Simulation summary

silicon in place of an tantalum atom in amorphous Ta4N5, mean over sites by PBEsol on r²SCAN geometries (remark: not checked against measurements; a learned potential made the glass; some hops differ from the host atom's; sites were chosen for an easy hop of the host's atom) -> binding energy to a neighbouring Ta vacancy (positive if they attract) 0.30 eV, activation energy of the vacancy hop relative to Ta's own (barrier difference less binding) -0.62 eV
Pt on Ta's site in amorphous Ta2N, mean over sites by PBEsol on r²SCAN geometries (remark: not checked against measurements; a learned potential made the glass; some hops differ from the host atom's; only 1 site gave a value; sites were chosen for an easy hop of the host's atom) -> binding energy to a neighbouring Ta vacancy (positive if they attract) 0.10 eV, activation energy of the vacancy hop relative to Ta's own (barrier difference less binding) -0.24 eV
boron in place of an tantalum atom in amorphous Ta2N, mean over sites by PBEsol on r²SCAN geometries (remark: not checked against measurements; a learned potential made the glass; some hops don't start from their lowest state; some hops differ from the host atom's; only 2 sites gave a value; sites were chosen for an easy hop of the host's atom) -> binding energy to a neighbouring Ta vacancy (positive if they attract) -0.10 eV, activation energy of the vacancy hop relative to Ta's own (barrier difference less binding) -0.43 eV
molybdenum in place of an tantalum atom in amorphous TaN, mean over sites by RPBE on r²SCAN geometries (remark: not checked against measurements; a learned potential made the glass; some hops don't start from their lowest state; some hops differ from the host atom's; sites were chosen for an easy hop of the host's atom) -> binding energy to a neighbouring Ta vacancy (positive if they attract) -0.27 eV
sodium in place of an tantalum atom in amorphous Ta75Si25, mean over sites by r²SCAN (remark: not checked against measurements; a learned potential made the glass; only 1 site gave a value; sites were chosen for an easy hop of the host's atom) -> binding energy to a neighbouring Ta vacancy (positive if they attract) 0.51 eV, barrier to hop into a neighbouring Ta vacancy 0.14 eV, activation energy of the vacancy hop relative to Ta's own (barrier difference less binding) -1.20 eV
gold in place of an tantalum atom in amorphous Ta4N5, mean over sites by PBEsol on r²SCAN geometries (remark: not checked against measurements; a learned potential made the glass; some hops differ from the host atom's; only 2 sites gave a value; sites were chosen for an easy hop of the host's atom) -> binding energy to a neighbouring Ta vacancy (positive if they attract) -0.89 eV
Ag on Ta's site in amorphous Ta2N, mean over sites by r²SCAN (remark: not checked against measurements; a learned potential made the glass; only 1 site gave a value; sites were chosen for an easy hop of the host's atom) -> binding energy to a neighbouring Ta vacancy (positive if they attract) 0.42 eV
titanium in place of an tantalum atom in amorphous Ta2N, mean over sites by RPBE on r²SCAN geometries (remark: not checked against measurements; a learned potential made the glass; sites were chosen for an easy hop of the host's atom) -> binding energy to a neighbouring Ta vacancy (positive if they attract) 0.16 eV, barrier to hop into a neighbouring Ta vacancy 0.68 eV, activation energy of the vacancy hop relative to Ta's own (barrier difference less binding) -0.15 eV